Calculated properties

1. fluorinated (-111) surface of monoclinic HfO$_2$ with 18.3 F atoms per nm², ligand transfer F* + SiF2Cl2 → Cl* + SiF3Cl, which hands Cl to a top Hf atom (originally bonded to 5 F and 3 O), 1.31 nm^2 surface supercell: r2SCAN+rVV10 (remark: the starting site has a lower form; the surface is metastable, as it has a lower form) Bader charge of the reacting Hf atom at the transition state 2.81 e, Bader charge of the reacting F atom at the transition state -0.83 e, Bader charge of the reacting Si atom at the transition state 3.26 e, Bader charge of the reacting Cl atom at the transition state -0.67 e